wurtzite-stannite Cu2ZnGeS4 (temperature: 300) was studied in DFT-HSE06, where its BTE-calculated κ_latt in the direction of easiest heat flow at 300 K (DFT-HSE06) equals 8.11 W/m·K, its Tr(κ_L)/3 of the isotope-pure crystal at 300 K from the phonon Boltzmann equation with HSE06 equals 7.51 W/m·K, its fraction of the scattering of heat-carrying phonons arising from four-phonon (4ph) processes in an HSE06 Boltzmann transport calculation at 300 K equals 14.0 %, its thermal-conductivity-weighted median phonon mean free path at 300 K from HSE06 BTE calculations equals 167.2 nm, its BTE-calculated a-axis lattice thermal conductivity κ_L at T = 300 K at the HSE06 level equals 7.73 W/m·K and its HSE06-BTE κ_l ∥ b at 300 K equals 6.48 W/m·K. ZnBeTe2 (P-4m2) was studied in DFT-HSE06, where its BTE-calculated κ_latt in the direction of easiest heat flow at 300 K (DFT-HSE06) equals 21.60 W/m·K. When B6P (R-3m) is measured, the thermal conductivity is 0.38 W/(cm K) (polycrystal, 298 K, impure oligocrystalline sample). B6P (R-3m) (temperature: 300, grain: 100) was studied in DFT-HSE06, where its BTE-calculated κ_latt in the direction of easiest heat flow at 300 K (DFT-HSE06) equals 229.01 W/m·K, its Tr(κ_L)/3 of the isotope-pure crystal at 300 K from the phonon Boltzmann equation with HSE06 equals 251.15 W/m·K, its fraction of the scattering of heat-carrying phonons arising from four-phonon (4ph) processes in an HSE06 Boltzmann transport calculation at 300 K equals 1.0 %, its thermal-conductivity-weighted median phonon mean free path at 300 K from HSE06 BTE calculations equals 599.9 nm, its BTE-calculated a-axis lattice thermal conductivity κ_L at T = 300 K at the HSE06 level equals 229.01 W/m·K and its HSE06-BTE κ_l ∥ b at 300 K equals 229.01 W/m·K. Within DFT-HSE06, Ba2HfTiO6 (P4mm) is found to have a BTE-calculated κ_latt in the direction of easiest heat flow at 300 K (DFT-HSE06) of 6.31 W/m·K. BaSrNiWO6 (F-43m) (temperature: 300) was studied in DFT-HSE06 (remark: without scattering by spins), where its BTE-calculated κ_latt in the direction of easiest heat flow at 300 K (DFT-HSE06) equals 2.29 W/m·K, its Tr(κ_L)/3 of the isotope-pure crystal at 300 K from the phonon Boltzmann equation with HSE06 equals 2.30 W/m·K, its BTE-calculated a-axis lattice thermal conductivity κ_L at T = 300 K at the HSE06 level equals 2.29 W/m·K, its HSE06-BTE κ_l ∥ b at 300 K equals 2.29 W/m·K and its lattice thermal cond. κ_latt ∥ c (T = 300 K, HSE06, Boltzmann eq.) equals 2.29 W/m·K. Li2CdGeTe4 (I-42m) was studied in DFT-HSE06, where its BTE-calculated κ_latt in the direction of easiest heat flow at 300 K (DFT-HSE06) equals 4.32 W/m·K and its HSE06 gain in phonon thermal conductivity at 300 K on removing isotope scattering equals 2.34 %. Within DFT-HSE06, O'3-NaNiO2 (temperature: 300) (remark: without scattering by spins) is found to have a BTE-calculated κ_latt in the direction of easiest heat flow at 300 K (DFT-HSE06) of 33.36 W/m·K, a Tr(κ_L)/3 of the isotope-pure crystal at 300 K from the phonon Boltzmann equation with HSE06 of 17.82 W/m·K, a BTE-calculated a-axis lattice thermal conductivity κ_L at T = 300 K at the HSE06 level of 11.59 W/m·K, a HSE06-BTE κ_l ∥ b at 300 K of 33.36 W/m·K and a lattice thermal cond. κ_latt ∥ c (T = 300 K, HSE06, Boltzmann eq.) of 7.75 W/m·K. ordered Mg0.8Cd0.2S (R3m) was studied in DFT-HSE06, where its BTE-calculated κ_latt in the direction of easiest heat flow at 300 K (DFT-HSE06) equals 19.33 W/m·K. ordered Hg0.75Zn0.25Te (I-42m) (temperature: 300) was studied in DFT-HSE06 (remark: k-mesh untested), where its BTE-calculated κ_latt in the direction of easiest heat flow at 300 K (DFT-HSE06) equals 1.02 W/m·K, its Tr(κ_L)/3 of the isotope-pure crystal at 300 K from the phonon Boltzmann equation with HSE06 equals 1.02 W/m·K, its BTE-calculated a-axis lattice thermal conductivity κ_L at T = 300 K at the HSE06 level equals 1.01 W/m·K, its HSE06-BTE κ_l ∥ b at 300 K equals 1.01 W/m·K and its lattice thermal cond. κ_latt ∥ c (T = 300 K, HSE06, Boltzmann eq.) equals 1.02 W/m·K. Within DFT-HSE06, CuHg2BSe4 (I-4) (temperature: 300) is found to have a BTE-calculated κ_latt in the direction of easiest heat flow at 300 K (DFT-HSE06) of 0.84 W/m·K, a Tr(κ_L)/3 of the isotope-pure crystal at 300 K from the phonon Boltzmann equation with HSE06 of 0.85 W/m·K, a fraction of the scattering of heat-carrying phonons arising from four-phonon (4ph) processes in an HSE06 Boltzmann transport calculation at 300 K of 22.7 %, a thermal-conductivity-weighted median phonon mean free path at 300 K from HSE06 BTE calculations of 33.8 nm, a BTE-calculated a-axis lattice thermal conductivity κ_L at T = 300 K at the HSE06 level of 0.84 W/m·K and a HSE06-BTE κ_l ∥ b at 300 K of 0.84 W/m·K. Within DFT-HSE06, wurtzite-derived Mg2SbN3 is found to have a BTE-calculated κ_latt in the direction of easiest heat flow at 300 K (DFT-HSE06) of 48.22 W/m·K. GeMoO4 (C2/m) (temperature: 300) was studied in DFT-HSE06 (remark: without scattering by spins), where its BTE-calculated κ_latt in the direction of easiest heat flow at 300 K (DFT-HSE06) equals 31.72 W/m·K, its Tr(κ_L)/3 of the isotope-pure crystal at 300 K from the phonon Boltzmann equation with HSE06 equals 30.04 W/m·K, its BTE-calculated a-axis lattice thermal conductivity κ_L at T = 300 K at the HSE06 level equals 25.15 W/m·K, its HSE06-BTE κ_l ∥ b at 300 K equals 31.72 W/m·K and its lattice thermal cond. κ_latt ∥ c (T = 300 K, HSE06, Boltzmann eq.) equals 29.52 W/m·K. Within DFT-HSE06, SrCaLaBiO6 (Pc) (temperature: 300) is found to have a BTE-calculated κ_latt in the direction of easiest heat flow at 300 K (DFT-HSE06) of 2.34 W/m·K, a Tr(κ_L)/3 of the isotope-pure crystal at 300 K from the phonon Boltzmann equation with HSE06 of 2.27 W/m·K, a fraction of the scattering of heat-carrying phonons arising from four-phonon (4ph) processes in an HSE06 Boltzmann transport calculation at 300 K of 16.1 %, a thermal-conductivity-weighted median phonon mean free path at 300 K from HSE06 BTE calculations of 38.9 nm, a BTE-calculated a-axis lattice thermal conductivity κ_L at T = 300 K at the HSE06 level of 2.34 W/m·K and a HSE06-BTE κ_l ∥ b at 300 K of 2.29 W/m·K. Within DFT-HSE06, CdAsP (I212121) is found to have a BTE-calculated κ_latt in the direction of easiest heat flow at 300 K (DFT-HSE06) of 5.70 W/m·K. Within DFT-HSE06, SnV3O9 (Cc) (temperature: 300) (remark: without scattering by spins) is found to have a BTE-calculated κ_latt in the direction of easiest heat flow at 300 K (DFT-HSE06) of 5.37 W/m·K, a Tr(κ_L)/3 of the isotope-pure crystal at 300 K from the phonon Boltzmann equation with HSE06 of 4.60 W/m·K, a BTE-calculated a-axis lattice thermal conductivity κ_L at T = 300 K at the HSE06 level of 5.37 W/m·K, a HSE06-BTE κ_l ∥ b at 300 K of 4.91 W/m·K and a lattice thermal cond. κ_latt ∥ c (T = 300 K, HSE06, Boltzmann eq.) of 3.49 W/m·K. BiBO3 (P2_1/c) was studied in DFT-HSE06, where its BTE-calculated κ_latt in the direction of easiest heat flow at 300 K (DFT-HSE06) equals 2.35 W/m·K.